Task: estimate the r2SCAN meta-GGA result for O at an interstitial site in low-density amorphous InGaZnO4, ρ = 4.75 g cm⁻³ (charge -2, as an oxide ion, with O bonded to Zn at 2.07 Å, In at 2.09 Å, In at 2.19 Å) (remark: a learned potential made the glass).
Answer: largest harmonic vibrational wavenumber with only the defect atoms free to move 501 cm-1 and net atomic charge of that O from Bader analysis -1.28 e

Task: estimate the r2SCAN meta-GGA result for F_O in amorphous Ga-Zn oxide (Ga:Zn = 1:5) (charge +1, as a fluoride ion, with F bonded to Ga at 1.86 Å, Zn at 2.14 Å, Zn at 2.39 Å) (remark: a learned potential made the glass).
Answer: largest harmonic vibrational wavenumber with only the defect atoms free to move 447 cm-1 and net atomic charge of that F from Bader analysis -0.79 e